DFT results

1. Bi2BrI2Cl3, isolated sheet: LDA (VWN) (remark: doubtful: it includes the strain energy of another functional's geometry) mixing energy relative to isostructural Bi2BrI5 and Bi2BrCl5 sheets 4.876 meV per atom